DFT results

## YTaGe (space group I4/mmm), Hf substituting for Ta, 1 in 10
DFT-PBEsol results
substitutional energy: -0.2 eV

## Ga₄AlAs₅ (space group I4̄m2, tetragonal), Ge_As center (site 1 of 3), 1 out of 15
hybrid DFT (HSE06) results
remark: doubtful: it includes the strain energy of another functional's geometry
substitutional energy: 2.1 eV

## Ba₂Nb₅O₉ (space group P4/mmm, tetragonal), W_Nb center (5-fold site), 1 out of 10
DFT (LDA) results
remark: doubtful: it includes the strain energy of another functional's geometry
substitutional energy: 1.8 eV

## rock-salt ScSe, Cl_Se center, 1 out of 16
hybrid DFT (HSE06) results
remark: doubtful: it includes the strain energy of another functional's geometry
substitutional energy: 1.3 eV

## Cu₂HgSnS₂Te₂ (space group C2, monoclinic), Mg_Cu center, 1 out of 8
r2SCAN+SOC results
remark: doubtful: it includes the strain energy of another functional's geometry
substitutional energy: -1.3 eV

## Mn5Si3-type Ti₅Si₃, Cd_Si center, 1 out of 12
PET-OMAD-S (machine-learned potential) results
substitutional energy: 2.9 eV

## GaAl₂PSb₂ (space group Cm, monoclinic), As_P center, 1 out of 6
DFT (LDA) results
remark: doubtful: it includes the strain energy of another functional's geometry
substitutional energy: 0.2 eV

## tetragonal perovskite SrHfO₃, Zr_Sr center, 1 out of 8
r2SCAN+rVV10 results
substitutional energy: 4.4 eV

## Sc₅Sb₃S (space group P3̄1m, trigonal), P_S center, 1 out of 6
PET-OMat-S (machine-learned potential) results
substitutional energy: 0.9 eV

## Na₂LaO₆I (space group R3̄, rhombohedral), N_O center, 1 out of 18
SevenNet-l3i5 (machine-learned potential) results
substitutional energy: 4.6 eV

## Bi₃Te₂S (space group P3̄m1, trigonal), vanadium atom occupying a Bi lattice site (next to 3 S), 1 out of 18
hybrid DFT (HSE06) results
remark: doubtful: it includes the strain energy of another functional's geometry
substitutional energy: -1.2 eV

## cubic double perovskite Sr₂AlNbO₆, Fe_Nb center, 1 out of 4
WC results
remark: doubtful: it includes the strain energy of another functional's geometry
substitutional energy: 6.5 eV

## Na₂RaAs₂ (space group I4/mmm, tetragonal), Si_As center, 1 out of 18
DFT (r2SCAN) results
substitutional energy: 1.9 eV

## IrP₂ (space group P2₁/c, monoclinic), Ni_Ir center, 1 out of 12
r2SCAN+rVV10 results
substitutional energy: 1.9 eV

## Sr₂AgCu₃Sb₄ (space group C222, orthorhombic), Eu_Sr center, 1 out of 6
DFT (r2SCAN) results
remark: doubtful: it includes the strain energy of another functional's geometry
substitutional energy: 0.0 eV

## cubic double perovskite Sr₂AlTaO₆, Pb_Ta center, 1 out of 4
DFT (r2SCAN) results
remark: doubtful: it includes the strain energy of another functional's geometry
substitutional energy: 10.7 eV

## IrCuAl₆ (space group P4/mmm, tetragonal), Co_Cu center, 1 out of 4
PET-OMat-S (machine-learned potential) results
substitutional energy: -1.0 eV

## UAgCu₄ (space group F4̄3m, cubic), Ta_U center, 1 out of 4
DFT (LDA) results
remark: not the ground state; doubtful: it includes the strain energy of another functional's geometry
substitutional energy: -0.9 eV

## Cu₂SiSe₃ (space group Cmc2₁, orthorhombic), Bi_Si center, 1 out of 6
hybrid DFT (HSE06) results
remark: doubtful: it includes the strain energy of another functional's geometry
substitutional energy: 1.8 eV

## WFe₂Ni (space group P4/mmm, tetragonal), Al_Fe center, 1 out of 16
SevenNet-l3i5 (machine-learned potential) results
substitutional energy: -0.3 eV

## ScMnNi₄ (space group F4̄3m, cubic), Li_Ni center, 1 out of 16
DFT-PBEsol results
substitutional energy: 0.9 eV

## TiNi4Al5 (space group P4/mmm), Co substituting for Ni (site 2 of 2), 1 in 16
PET-OMat-S (machine-learned potential) results
substitutional energy: 0.2 eV

## TaSe2 (space group P-6m2), As substituting for Se (site 3 of 4), 1 in 24
PET-OMAD-S (machine-learned potential) results
remark: doubtful: it includes the strain energy of another functional's geometry
substitutional energy: 1.5 eV

## In₂BAs₃ (space group P3m1, trigonal), Fe_In center (site 4 of 4), 1 out of 16
DFT (LDA) results
remark: doubtful: it includes the strain energy of another functional's geometry
substitutional energy: 0.9 eV